Calculated properties

formula, space group, theory, remark, energy of mixing from ZrSn3Se8 and ZrSn3S8 in the P-3m1 structure [meV/atom]
Sn3ZrSe3S5, "P1, #1", LDA, doubtful: it includes the strain energy of another functional's geometry, 7.317